Computed values

1. α-quartz SiO2 [P3221], C on Si's site next to Ga on Si's site, charge 0, spin 1/2, about C1 symmetry, nucleus: O with 1 Si at 1.66 Å, with the most spin: PBEsol on HSE06 geometries isotropic ¹⁷O hyperfine coupling a -20.8 MHz, axial ¹⁷O hyperfine coupling b (A∥ = a + 2b) -121 MHz, quadrupole coupling eQVzz/h of ¹⁷O -14.0 MHz, net spin on the atom (in its Voronoi cell) 0.835 electrons